With rev-vdW-DF2, we obtain for the reaction CH3OH* → CH3* + OH* on Mo(321) precovered with 2.7 CH2CHCH2 per nm² (1.11 nm² cell) (remark: not checked against measurements) a reaction energy (each species adsorbed separately) of -2.05 eV.

Calculations on gaseous SiH2(NSi2H6) (name: (disilylamido)dihydridosilicon) with binary-encounter-Bethe (BEB) theory on G0W0 levels//ωB97X-D3(BJ) (remark: not checked against measurements) yield a total electron-impact ionization cross section at 10 eV of 0.276 Å², a total electron-impact ionization cross section at 12 eV of 0.703 Å², a total electron-impact ionization cross section at 15 eV of 2.61 Å², a total electron-impact ionization cross section at 20 eV of 6.43 Å², a total electron-impact ionization cross section at 30 eV of 11.5 Å² and a total electron-impact ionization cross section at 50 eV of 14.7 Å².

Calculations on solid Mo(C$_5$H4tBu)2H$_2$ (molecular solid crystallizing in P$\bar{1}$, primitive cell containing 2 formula units) with PBE0-D4//rev-vdW-DF2 (remark: the same calculation in rev-vdW-DF2 missed its lab check on differences between like compounds) yield a sublimation enthalpy at 298 K of 98.6 kJ/mol.

With HSE06 hybrid DFT, we obtain for a near-interfacial O vacancy in the Al$_2$O$_3$/InAs(001) heterostructure (In-terminated substrate) (in the InAs slab, 0.2 Å away from its lower cation-terminated (001) boundary with Al$_2$O$_3$ (interface no. 2), bonded neighbours 1 Al and 2 In) (remark: one site in one model; one charge is only metastable; includes a wider rearrangement of the stack; not converged with the cell's size; an unsure charge correction; this method missed its lab check) a transition level above valence band of InAs (+2/0) of 1.42 eV, a transition level below conduction band of InAs (+2/0) of -1.18 eV, a transition level above valence band of amorphous Al2O3 (+2/0) of 3.25 eV and a transition level below conduction band of amorphous Al2O3 (+2/0) of 2.18 eV.

With r2SCAN meta-GGA, we obtain for the nitrogen-vacancy–hydrogen complex near the interface of HfO$_2$-capped GaN(0001) (d = 1.5 Å into GaN, interface 1: Ga-polar GaN(0001)/HfO$_2$) (remark: one site in one model; a metastable level in HSE06; includes a wider rearrangement of the stack; its depth differs with its charge; the same calculation in HSE06 missed its lab check) a transition level above valence band of GaN (+1/0) of 1.85 eV.

Calculations on the reaction Ir(acac)3* → Ir(acac)2* + acac* on Ir(100) (acac: acetylacetonate) with RPBE//rev-vdW-DF2 (remark: DFT didn't follow the whole path; the reactant is unbound in this method, so this means little) yield an activation barrier from the adsorbed reactant of 1.84 eV.

Calculations on Ti adatom at a close-packed Nb(110) step with transition-state theory on RPBE with PBEsol's prefactor (remark: the same calculation in r2SCAN+rVV10 missed its lab check on barriers; functionals disagree on its spin; the slab's magnetism may be an artefact; only a scale, as the barrier is under 3 kT) yield a rate per path of hopping on the terrace (250 °C) of 8.5e+10 s⁻¹ and a rate per path of hopping on the terrace (400 °C) of 1.6e+11 s⁻¹.

With optB88-vdW//rev-vdW-DF2, we obtain for Ru(EtCp)2 adsorbed on Al-terminated RuAl(100) precovered with 2.5 CH3 per nm² (surface cell area 1.61 nm²) (remark: the same calculation in rev-vdW-DF2 missed its lab check on clean surfaces) an adsorption energy (negative if bound) of -1.24 eV and a change in adsorption energy from the clean surface (positive if weaker) of -0.36 eV.

Calculations on the band of the symmetric N-H stretch of hydrogen-bonded NH2 bonded to Si (one mode per cell) at the reacting site after the step N-H* + SiMe3(NMe2) → N-SiMe3* + HNMe2 on amorphous Si$_3$N$_4$ at surface coverages of 4.3 nm⁻² for NH$_2$ and 4.3 nm⁻² for NH (cell area 1.2 nm²) with DFT (PBEsol) (remark: not checked against measurements; one small patch, and a learned potential made the glass; the product may have lower forms) yield an infrared intensity (per cell, field normal to the surface) of 1.8 km/mol.

With RPBE//r2SCAN+rVV10, we obtain for the removal of one surface atom as AlF3(g) on hydroxylated α-Al2O3(1-102), with 4.1 terminal OH and 4.1 bridging OH per nm², after adsorbing 4.9 HF per nm² (1.22 nm² surface cell) (remark: not checked against measurements; an upper bound; the starting surface has a lower form) a removal energy (at the easiest site found, with any ligands taken from the surface) of 3.39 eV.

Calculations on Sc$_{\mathrm{Zr}}$ in ordered Hf$_{0.5}$Zr$_{0.5}$O$_2$ (P2$_1$) (ordered alloy, at the chemical-potential limit that minimizes the defect formation energy, μ_Sc = -8.01 eV and μ_Zr = -9.04 eV referenced to the elements) with r2SCAN with HSE06 band edges + a polaron self-interaction correction (remark: not checked against measurements) yield a formation energy with Fermi level at valence band top (charge 0) of 1.62 eV.

With ωB97M-V/C-PCM//B3LYP-D4, we obtain for Si–O bond cleavage in water of the SiON model cluster Si(NH$_2$)$_2$(OH)–OSiH$_3$ by OH⁻ accompanied by N(CH$_3$)$_4$⁺ (3 extra explicit H2O, [preassociated etchant] = 1 M, associative mechanism) (remark: this method missed its lab check; the change with temperature is unreliable) a log10 of the Eyring rate per bond in s⁻¹ (80 °C, 1 mol/L of preassociated etchant) of 5.2.